TiSnS$_3$Se (Pm, #6), sheet, 1 layer by LDA (remark: doubtful: it includes the strain energy of another functional's geometry) → heat of formation -0.8 eV per atom
CSi$_5$ (C2/m, #12) by PBE → heat of formation 0.4 eV per atom